At the hybrid DFT (HSE06) level, CuAu7(SeO3)8 in P-1 shows a calculated VBM–CBM gap of 0.94 eV.
According to DFT (r2SCAN), SnV2O7 in Pa-3 has an enthalpy of formation of -2.30 eV/atom.
At the DFT (r2SCAN) level, FeNiB(0 0 1) in C2 (remark: on the second side of (001), O next to Fe and Ni, H to B and Fe) shows an EFS(H2O dissociation, adjacent fragments, r²SCAN) of -0.80 eV.
At the DFT (r2SCAN) level, Dy6Ni16Be7 in Fm-3m shows an average volume per atom of 13.0 Å3/atom.
At the DFT (r2SCAN) level, Mg3Sb2O8 in I-42d shows a mass density of 4.62 g/cc and a cohesion energy of 4.69 eV/atom.
At the DFT (r2SCAN) level, Pd5In2Al in Pbam shows a G of 44 GPa and a Young's modulus of 120 GPa.
At the DFT (r2SCAN) level, BeSiN2 in Pna21 shows a DOS effective mass of electrons mde of 1.50 m0, a hole density-of-states effective mass of 2.13 m0, a smallest splitting between the lowest and next conduction bands near the conduction band minimum of 0.09 eV, an electron effective mass in the lightest direction of 0.44 m0, a heaviest principal electron mass of 0.76 m0 and an absolute CBM offset between spin channels of 0.00 eV.
At the DFT (r2SCAN) level, TaNiPt in I4mm shows a net magnetization of 0.00 μB/atom.
According to DFT (PBEsol), HfZrPd in P4/nmm has a net magnetization of 0.00 μB/atom.
According to DFT (r2SCAN), LiMg4GaF12 in I41md has a mass density of 3.46 g/cc, a decomposition energy (negative if stable) of 15 meV per atom and a cohesion energy of 4.77 eV/atom.
According to r2SCAN+rVV10, K2BeGeTe4 in I-42m has an average volume per atom of 30.3 Å3/atom.
At the hybrid DFT (HSE06) level, Mg3ZnO4 in P63mc shows an average volume per atom of 11.8 Å3/atom.
At the r2SCAN+rVV10 level, the (201) surface of Ca2Sn5Te8 in P4/mmm shows a surface energy per unit area of 0.35 J m⁻².
According to hybrid DFT (HSE06), Al2TeO6 in P-31m has a calculated VBM–CBM gap of 3.78 eV.
At the hybrid DFT (HSE06) level, ordered Ba0.2Ca0.8Te in C2/m shows a calculated Eg^dir of 2.78 eV and a calculated band gap with SOC of 1.92 eV.
At the DFT (r2SCAN) level, CeGdSb2 in R-3m (remark: the magnetic order is undecided) shows a max. atomic moment of 7.08 μ_B, a saturation magnetisation μ_0M_s of 0.00 T, a magnitude of the spin polarisation P at the Fermi energy of 0.00 % and an energy gain of the FM state over the most stable alternative spin configuration of -5 meV per magnetic atom.